SiGe2P4 (P21/m) was studied in r2SCAN meta-GGA (remark: doubtful: it includes the strain energy of another functional's geometry), where its ΔH$_{mix}$ relative to Si$_3$P$_4$ (P63/m) and Ge$_3$P$_4$ (P63/m) equals 5.985 meV/atom. Si$_2$GeP$_4$ (#11) was studied in PET-OMAD-S (machine-learned potential) (remark: doubtful: the cell and its end members may not have kept one structure), where its ΔH$_{mix}$ relative to Si$_3$P$_4$ (P63/m) and Ge$_3$P$_4$ (P63/m) equals 4.920 meV/atom.